First-principles data

dimerized Si(100) (2×1) with one Si-H bond on every dimer atom vs. a-SiO2 with [OH] = 4.1 nm⁻², initial uptake of Si2Cl6 with no inhibitor, precursor pressure at the surface 10 Pa by transition-state theory on optB88-vdW//r2SCAN+rVV10 (no better than guessing on published processes) (remark: r2SCAN+rVV10 missed its lab check on sticking probabilities; first steps on ideal surfaces, not a film's selectivity; one patch of a glass that a learned potential made; the limits are for a further step that takes 1 s or no time; the slab has a lower form; this approach missed its lab check on selectivity; uptake on SiO2 may be too low) => lower limit of log10 of the uptake rate on H-terminated Si over that on SiO2 (250 °C) -10.8, lower limit of log10 of the uptake rate on H-terminated Si over that on SiO2 (400 °C) -8.2, lower limit of log10 of the uptake rate on H-terminated Si over that on SiO2 (550 °C) -6.5, upper limit of log10 of the uptake rate on H-terminated Si over that on SiO2 (250 °C) -7.5, upper limit of log10 of the uptake rate on H-terminated Si over that on SiO2 (400 °C) -5.6, upper limit of log10 of the uptake rate on H-terminated Si over that on SiO2 (550 °C) -4.4